| formula | system | method | remark | result |
|---|---|---|---|---|
| rearranged form of bare monoclinic HfO2(001), then modified (O replaced by 2 Cl: 2.8 per nm²) | recoil ejection of Cl from the surface, kick along the outward normal to the Cl atom, which has 3 Cl-Hf bonds to the surface and lies 2.26 Å below the highest atom, 1.06 nm² cell at 0 K, one trajectory after a recoil of 7.568 eV | r²SCAN molecular dynamics | - | instantaneous Ek of Cl in the surface-normal direction at 73.26 fs 2.13 eV; instantaneous Ek of Cl in the surface-normal direction at 89.57 fs 1.74 eV; instantaneous Ek of Cl in the surface-normal direction at 104.3 fs 1.52 eV |
| initially bare cubic TaN(100), then modified (added Cl: 2.6 per nm²) | recoil ejection of Cl from the surface, PKA: outermost Cl with 1 Cl–Ta bond to the surface, E_PKA = 4.657 eV, direction: outward normal, cell: 0.77 nm², temperature: 0 K, one trajectory | r²SCAN molecular dynamics | the fragment may still share charge with the slab where its flight was stopped | instantaneous Ek of Cl in the surface-normal direction at 10.4 fs 3.91 eV; instantaneous Ek of Cl in the surface-normal direction at 22.91 fs 2.83 eV; instantaneous Ek of Cl in the surface-normal direction at 37.71 fs 2.03 eV; instantaneous Ek of Cl in the surface-normal direction at 51.62 fs 1.60 eV; instantaneous Ek of Cl in the surface-normal direction at 71.27 fs 1.33 eV |